Simulation summary

Crystal	Symmetry	System	Method	Result
FeSi-type cobalt monosilicide	-	O_i	r²SCAN	binding energy of one added O atom -0.98 eV; volume that one added O atom takes up 12.7 Å³; change of the cell's net moment with one O atom added 1.36 μB
MgV2O5	Cmcm, #63	-	r2SCAN+U	shear modulus 42 GPa; Young's modulus 111 GPa